First-principles data

At the HSE06 level, barium hexagallate (BaGa12O19) (P63mc) shows a calculated lowest direct bandgap of 4.11 eV and a calculated band gap with SOC of 4.08 eV. At the r²SCAN level, the lithium copper silicide LiCu3Si (Cmcm) shows a net magnetic moment μ of 0.0 μ_B/atom. According to r²SCAN+rVV10, the gallium hafnium nitride GaHf3N2 (P63/mmc) has a net magnetic moment μ of 0.0 μ_B/atom. According to r²SCAN, the (0 1 0) face of YZr2Sn intermetallic (Cmcm) (remark: on (010), C next to Y, H to Zr) has a DFT-r2SCAN energy of side-by-side CH4 dissociation products of -0.48 eV. At the LDA level, the strontium magnesium germanide SrMg5Ge2 (Immm) shows a crystallographic density D_x of 3.32 g/cm3, a formation energy with respect to competing phases of 32 meV atom⁻¹ and a total DOS at the Fermi energy of 0.31 per eV per atom. According to r²SCAN, L12 Pt3Cd has a heat of formation of -0.2 eV/atom. According to r²SCAN+rVV10, Cs2MnF8 (Pnma) (remark: the magnetic order is undecided) has a net magnetic moment μ of 0.1 μ_B/atom. According to r²SCAN, the strontium palladium silicide SrPd2Si2 (I4/mmm) has a heat of formation of -0.8 eV/atom.